Computed values

At the DFT-r2SCAN level, delafossite LuAgO2 shows a heat of formation of -2.5 eV/atom.

According to r2SCAN+rVV10, the Pa-Au compound PaAu2 (space group P6/mmm) (without spin polarization) has a heat of formation of -0.5 eV/atom.

At the r2SCAN+rVV10 level, chalcopyrite copper aluminium disulphide (space group I-42d) shows a crystallographic density Dx of 3.53 g/cm3, an energy relative to competing phases of -53 meV/atom and a cohesive energy (E_coh) of 4.48 eV/atom. In the lab, CuAlS2 (I-42d) shows a density of 3.47 g/cm³ (chalcopyrite).

According to DFT-r2SCAN, Ag2InGaTe2Se2 (space group C2) has an ion-clamped dielectric constant (r²SCAN) of 8.94.

According to DFT-r2SCAN, a neutral cobalt monovacancy (VCo) in Fe-Co compound Fe3Co (space group P4/mmm) (under cobalt-rich conditions) has a defect formation energy of 2.7 eV.

According to DFT-HSE06, Er2OS2 (space group P21/c) has a crystallographic density Dx of 7.40 g/cm3 and an energy relative to competing phases of 19 meV/atom.

At the DFT-r2SCAN level, the (110) surface of MgF2 (space group Pbcn) shows an IP of 9.0 eV.

At the r2SCAN+rVV10 level, NbTeSe (space group R3m) shows a heat of formation of -0.8 eV/atom.